Computed values

Hf2FeIn(110) surface (P4/mmm, tetragonal), film 6.4 angstroms in thickness by DFT (PBEsol) => work function 4.14 eV
NbMnAs(10-10) surface (P-62m, hexagonal), film 11.1 angstroms in thickness by HSE12s (remark: not the ground state; doubtful) => work function 3.87 eV
SrCo2GeP (I4mm), (100) surface, 5.7 Å film by DFT (PBEsol) => work function 3.70 eV
ordered Mg0.75Zn0.25Au(110) surface (P4/mmm, tetragonal), film 6.9 angstroms in thickness by r2SCAN meta-GGA => work function 4.21 eV
ThCd2(10-11) surface (P6/mmm, hexagonal), film 10.6 angstroms in thickness by DFT (PBEsol) => work function 3.77 eV
CrIrNi(010) surface (P21/m, monoclinic), film 4.2 angstroms in thickness by DFT (PBEsol) => work function 5.17 eV
NbRh(101) surface (P4/mmm, tetragonal), film 6.8 angstroms in thickness by TM => work function 4.69 eV
MgSc2Hf(10-10) surface (R-3m, rhombohedral), film 4.6 angstroms in thickness by DFT-LDA => work function 2.98 eV
UVC2(100) surface (Pnma, orthorhombic), film 8.3 angstroms in thickness by r2SCAN meta-GGA (remark: doubtful: the cell isn't fully relaxed) => work function 3.31 eV
InSnBi(11-20) surface (P3m1, trigonal), film 8.5 angstroms in thickness by DFT (PBEsol) => work function 4.10 eV
Rb3O4F (I4/mmm), (100) surface, 10.1 Å film by DFT-LDA => work function 3.84 eV
Hf3Zn2(101) surface (P4/mmm, tetragonal), film 12.7 angstroms in thickness by DFT (PBEsol) => work function 4.06 eV